Computed values

- zinc-blende GaAs [F-43m], Ga on As's site next to Te on As's site, charge 0, spin 1/2, about Cs symmetry: r²SCAN on HSE06 geometries total spin population on the As atoms 0.35 electrons, total spin population on the Ga atoms 0.60 electrons, total spin population on the Te atoms 0.05 electrons